Computed values

FeAlTiO<sub>5</sub> [#36] by r2SCAN+U → mass per unit volume 4.05 g/cm³, formation energy with respect to competing phases 37 meV atom⁻¹
B2 NiBe by r²SCAN → mass per unit volume 6.48 g/cm³, E<sub>coh</sub> per atom 4.69 eV per atom, DOS at the Fermi level 0.535 per eV per atom; vs expt.: density = 6.25 g/cm³ (B2)
Sc<sub>2</sub>Pt<sub>4</sub>Al<sub>3</sub> [#64] by r²SCAN → mass per unit volume 10.63 g/cm³, formation energy with respect to competing phases 30 meV atom⁻¹, E<sub>coh</sub> per atom 5.82 eV per atom, DOS at the Fermi level 0.40 per eV per atom
Ca<sub>3</sub>Ti<sub>2</sub>O<sub>7</sub> [#139] by r2SCAN+rVV10 → mass per unit volume 3.82 g/cm³, formation energy with respect to competing phases 48 meV atom⁻¹, E<sub>coh</sub> per atom 6.46 eV per atom; vs expt.: Ca3Ti2O7 (Cmc21): density = 3.75 g/cm³ (annealed at 1200 C)
BaAlBO<sub>4</sub> [#8] by r²SCAN → mass per unit volume 4.19 g/cm³, formation energy with respect to competing phases 26 meV atom⁻¹, E<sub>coh</sub> per atom 6.40 eV per atom
infinite-layer NdNiO<sub>2</sub> by r²SCAN → mass per unit volume 7.76 g/cm³, formation energy with respect to competing phases 167 meV atom⁻¹, DOS at the Fermi level 0.16 per eV per atom
Zr<sub>2</sub>As<sub>3</sub>Se [#99] by r²SCAN → mass per unit volume 6.90 g/cm³, formation energy with respect to competing phases 37 meV atom⁻¹, E<sub>coh</sub> per atom 4.83 eV per atom, DOS at the Fermi level 0.20 per eV per atom
γ-InSe by r2SCAN+rVV10 → mass per unit volume 5.47 g/cm³, formation energy with respect to competing phases -42 meV atom⁻¹, E<sub>coh</sub> per atom 3.33 eV per atom; vs expt.: density = 5.53 g/cm³ (rhombohedral)
Bi<sub>3</sub>PtO<sub>7</sub> [#20] by r2SCAN+rVV10 → mass per unit volume 10.08 g/cm³, formation energy with respect to competing phases 53 meV atom⁻¹, E<sub>coh</sub> per atom 4.18 eV per atom, DOS at the Fermi level 0.31 per eV per atom
TiNb<sub>4</sub>Mo<sub>3</sub> [#166] by r²SCAN → mass per unit volume 8.72 g/cm³, formation energy with respect to competing phases 9 meV atom⁻¹, E<sub>coh</sub> per atom 6.01 eV per atom, DOS at the Fermi level 0.78 per eV per atom
Cu<sub>3</sub>SbSe<sub>4</sub> [#121] by r²SCAN → mass per unit volume 5.76 g/cm³, formation energy with respect to competing phases -6 meV atom⁻¹, E<sub>coh</sub> per atom 3.28 eV per atom, DOS at the Fermi level 0.24 per eV per atom; vs expt.: density = 6 g/cm³ (298 K, pycnometric)
Tb<sub>6</sub>HgSe<sub>4</sub> [#63] by r2SCAN+rVV10 → mass per unit volume 8.73 g/cm³, formation energy with respect to competing phases -5 meV atom⁻¹, DOS at the Fermi level 0.57 per eV per atom
Cs24Pr7CrO24 [Cm] by r2SCAN0 → mass per unit volume 4.94 g/cm³, formation energy with respect to competing phases 85 meV atom⁻¹
Y<sub>24</sub>Al<sub>7</sub>ReO<sub>48</sub> [#1] by r²SCAN → mass per unit volume 5.16 g/cm³, formation energy with respect to competing phases 58 meV atom⁻¹, E<sub>coh</sub> per atom 6.99 eV per atom
TiP [#225], nonmagnetic calculation by r²SCAN → mass per unit volume 4.23 g/cm³, E<sub>coh</sub> per atom 5.25 eV per atom, DOS at the Fermi level 0.635 per eV per atom; vs expt.: TiP (hexagonal, P63/mmc): density = 4.27 g/cm³ (theoretical density)
karrooite (MgTi<sub>2</sub>O<sub>5</sub>) by r²SCAN → mass per unit volume 3.67 g/cm³, formation energy with respect to competing phases -2 meV atom⁻¹, E<sub>coh</sub> per atom 6.43 eV per atom; vs expt.: density = 3.58 g/cm³
In<sub>2</sub>Ti<sub>2</sub>O<sub>7</sub> [#12] by r2SCAN+rVV10 → mass per unit volume 4.86 g/cm³, formation energy with respect to competing phases 56 meV atom⁻¹, E<sub>coh</sub> per atom 5.85 eV per atom
rocksalt ZrS [#225] by r²SCAN → mass per unit volume 5.74 g/cm³, E<sub>coh</sub> per atom 5.88 eV per atom, DOS at the Fermi level 0.658 per eV per atom
K3(SH)S [P21/c] by r2SCAN+rVV10 → mass per unit volume 1.89 g/cm³, formation energy with respect to competing phases 39 meV atom⁻¹, E<sub>coh</sub> per atom 2.93 eV per atom
Y<sub>8</sub>MgSc<sub>18</sub>N<sub>27</sub> [#164] by r2SCANh → mass per unit volume 4.81 g/cm³, formation energy with respect to competing phases 71 meV atom⁻¹
Mg<sub>2</sub>Co<sub>3</sub>Si [#166] by r²SCAN → mass per unit volume 5.30 g/cm³, formation energy with respect to competing phases -27 meV atom⁻¹, E<sub>coh</sub> per atom 3.91 eV per atom, DOS at the Fermi level 0.56 per eV per atom
Sc<sub>3</sub>Mg<sub>3</sub>Pt<sub>2</sub> [#123] by r²SCAN → mass per unit volume 6.08 g/cm³, formation energy with respect to competing phases 67 meV atom⁻¹, E<sub>coh</sub> per atom 4.25 eV per atom, DOS at the Fermi level 0.46 per eV per atom
rucklidgeite (PbBi<sub>2</sub>Te<sub>4</sub>) by r2SCAN+rVV10 → mass per unit volume 7.75 g/cm³, formation energy with respect to competing phases -2 meV atom⁻¹, E<sub>coh</sub> per atom 2.91 eV per atom; vs expt.: density = 7.92 g/cm³ (trigonal)
ZnGa<sub>2</sub>S<sub>4</sub> [#111] by r2SCAN+rVV10 → mass per unit volume 3.87 g/cm³, formation energy with respect to competing phases 7 meV atom⁻¹, E<sub>coh</sub> per atom 3.73 eV per atom; vs expt.: ZnGa2S4 (defect chalcopyrite, I-4): density = 3.8 g/cm³ (structure assignment uncertain)